formula  space group  system  theory  remark  result
4H-SiC  P63mc  Fe on Si's site, on the hexagonal site of Si, net spin 3 μB at charge +1 and 4 μB at charge 0  HISS  the spin is unsure; this method missed its lab check  trap level E<sub>t</sub> − E<sub>v</sub> (+1/0) 0.53 eV; trap depth E<sub>c</sub> − E<sub>t</sub> (+1/0) 3.15 eV
non-crystalline In–Ga–Zn oxide with [In]:[Ga]:[Zn] = 3:2:1  -  O atom (bonded to 1 In, 1 Ga and 1 Zn at 1.83 to 2.03 Å), quenched, defect-free, sample ID 7  r2SCAN with semicore states  such values missed their lab check; a learned potential made the glass  electric quadrupole coupling constant C_Q of the O-17 nucleus 5.42 MHz
alpha-alumina  -  La–O defect pair (La<sub>Al</sub>–O<sub>i</sub>), charge state 0  r2SCAN meta-GGA  such values missed their lab check, which had only other elements  initial-state Al 2p ΔBE referenced to the defect-free host (1 atom, distance to defect center 2.6 Å, algebraic minimum over 2 nonequivalent sites at that distance) -0.07 eV; mean Al 2p BE shift vs. defect-free bulk in the initial-state approximation (2 atoms 2.6 Å from the defect centre, higher-valued of 2 groups at this distance) 0.09 eV; initial-state Al 2p BE shift vs. pristine bulk (one atom, 2.9 Å from defect center) -0.39 eV
reaction Co(tmeda)Cl2* + Si(CH3)3* → Co(tmeda)Cl* + SiCl(CH3)3* on Co(0001)  -  tmeda: tetramethylethylenediamine  harmonic transition-state theory on RPBE//rev-vdW-DF2  a pose with a barely broken bond is lower; the barrier may be far too high, as the path may not begin at the reactant's lowest pose; the path may not begin at the reactant's pose; only an estimate, as no saddle converged  common logarithm of the rate constant of the back reaction in s⁻¹ per site, at 300 °C and unit coverages -0.9
TaN  P-62m  interstitial Br, Br takes a site of N and pushes that atom out, under 1 bar each of HBr and H2, if no compound forms  RPBE on rescaled r2SCAN geometries  not checked against measurements; the small cell strains the interstitial, raising its energy  base-10 logarithm of the solid solubility of bromine at 100 °C in atoms per matrix atom -135.0; base-10 logarithm of the solid solubility of bromine at 400 °C in atoms per matrix atom -77.4; base-10 logarithm of the solid solubility of bromine at 800 °C in atoms per matrix atom -50.6
anatase (titanium dioxide)  -  Ge-on-Ti substitution (Ge<sub>Ti</sub>), spin magnetic moments of 1 and 0 μB in charge states +1 and 0, respectively  HSE06 hybrid DFT  the host itself traps this carrier about as well  trap level E<sub>t</sub> − E<sub>v</sub> (+1/0) 0.63 eV; trap depth E<sub>c</sub> − E<sub>t</sub> (+1/0) 3.05 eV
solid Ta(iPr-amd)(C5Me5)(NtBu)  -  molecular solid, SG P212121, 4 f.u./primitive cell  r2SCAN+rVV10//rev-vdW-DF2  the same calculation in rev-vdW-DF2 missed its lab check on differences between like compounds  vibrationless sublimation energy Δ<sub>sub</sub>E at 0 K 135.1 kJ mol⁻¹; enthalpy of sublimation at 298 K, estimated as the static sublimation energy minus 2RT 130.1 kJ mol⁻¹
otherwise clean GaSb(110)  -  reaction Cl* + H* → HCl(g) (recombinative desorption) at two bonded surface atoms (Ga-Cl and Sb-H), 1.58 nm² cell  r2SCAN+rVV10  not checked against measurements  energy change of reaction, final state = separated products 1.14 eV; ΔE<sub>rxn</sub> (adsorbed products, before desorption) 0.85 eV; desorption energy of the gaseous product 0.29 eV
bare (0001) β-Si<sub>3</sub>N<sub>4</sub>  -  Si atom (in C6H14NSi; bonded to 2 H and N, and to N of the surface) of reacted SiH3(NiPr2) (split into C6H14NSi (on N and Si), H (on Si) and 2 × H (on N)), θ = 0.67 nm⁻²  PBEsol ΔSCF on r2SCAN+rVV10 geometries  not checked against measurements; the surface is metastable, as it has a lower form; other products may be lower  Si 2p3/2 core-level shift with respect to gaseous SiH<sub>3</sub>(NiPr<sub>2</sub>) (its Si bound to 3 H and N) 0.05 eV
SiH3Cl adsorbed on Si-terminated C54-TiSi2(111) precovered with 5.9 I per nm²  -  1.36 nm² cell  r2SCAN+rVV10//rev-vdW-DF2  the same calculation in rev-vdW-DF2 missed its lab check on clean surfaces; the layer has a lower arrangement that the search missed  energy of adsorption (negative = exothermic) -0.28 eV
non-crystalline In–Ga–Zn oxide with [In]:[Ga]:[Zn] = 10:1:1  -  O atom (bonded to 3 In and 1 Ga at 1.82 to 2.46 Å), quenched, defect-free, sample ID 6  LAK on r2SCAN geometries  such values missed their lab check; a learned potential made the glass; the sign means little, as η is near 1  electric quadrupole coupling constant C_Q of the O-17 nucleus -2.77 MHz
non-crystalline In–Ga–Zn oxide with [In]:[Ga]:[Zn] = 2:1:1  -  O atom (of a hydroxyl; neighbours In at 2.18 Å (which has 5 O), In at 2.30 Å (6 O), In at 2.31 Å (5 O); H at 0.973 Å; 0.97 Å from the defect) at an O vacancy holding two H (charge +2; as one H on metal and a hydroxyl; the missing O was bonded to 1 In, 2 Ga and 1 Zn; nearest metals Ga at 1.7 Å, Zn at 2.0 Å, In at 2.2 Å, Ga at 2.9 Å and In at 3.8 Å)  r2SCAN ΔSCF  a learned potential made the glass; without the cell's charged background, about 0.2 eV higher per unit of positive charge  O 1s core-level binding energy shift relative to the O average in the defect-free film 1.59 eV
bare Mo(110) slab  -  C atom (bonded to 3 H and N; C-N 1.47 Å; one of 7 alike) of intact adsorbed Mo(NMe2)4, θ = 0.89 nm⁻²  r2SCAN on r2SCAN+rVV10 geometries  partly dissociated, with a bond stretched by over 18%  ground-state QTAIM charge of C 0.33 e; QTAIM charge of C in the presence of the core hole, including the hole's charge -0.78 e; Bader electrons gained by the adsorbate upon core-hole creation (overestimates the charge transfer) 0.63; initial-state ΔBE(C 1s) range across like atoms (max − min) 0.33 eV
reactant complex of the gas-phase oxidative addition Rh(MeCp) + CH3CH2I → Rh(C2H5)(MeCp)I  -  on the triplet surface  PBE0-D3(BJ)//ωB97X-D3(BJ)  not checked against measurements  ΔH_298 with respect to the isolated reactants -101.9 kJ mol⁻¹
aluminum nitride (AlN)  -  S–Sc defect pair (S<sub>N</sub>–Sc<sub>Al</sub>), charge 0, spin 1/2, about Cs symmetry, nucleus: N with 4 Al at 1.87 to 1.91 Å, 5.34 Å from the atom with the most spin  HSE06 hybrid DFT  -  C<sub>Q</sub>(¹⁴N) 0.36 MHz; electric field gradient asymmetry parameter 0.89; net spin within the atom's Voronoi cell 0.004 electrons; PAW-sphere s spin population of the atom 0.001 electrons; spin-up minus spin-down p occupation in the atom's PAW sphere 0.002 electrons
PtSSe (S-Pt-Se from the bottom) on SnS<sub>2</sub> bilayer with both layers on AbC sites  -  site order bottom to top, uppercase = anion, coherently strained layers  r2SCAN+rVV10  not checked against measurements  highest valence-band energy minus the top-side vacuum energy, at 0.28 of the way from the Γ point to the K point -5.688 eV; layer-projected weight of the valence band maximum (VBM) on layer 1 from the bottom 13 %; layer-projected weight of the valence band maximum (VBM) on layer 2 from the bottom 87 %; E<sub>C</sub>(M) − E<sub>vac</sub>,top -4.555 eV; wavefunction weight on layer 1 from the bottom at the conduction band edge E<sub>c</sub> 94 %; wavefunction weight on layer 2 from the bottom at the conduction band edge E<sub>c</sub> 6 %